First-principles data

Formula; Space group; Method; Remark; Result
ruthenium monosilicide; Fm-3m, cubic; PBEsol; doubtful; electronic density of states near the Fermi level (within about 0.2 eV) 0.277 states/eV per atom
GeSi3O8; Cmmm, orthorhombic; PBE0@PBE; -; computed minimum vertical band gap 6.695 eV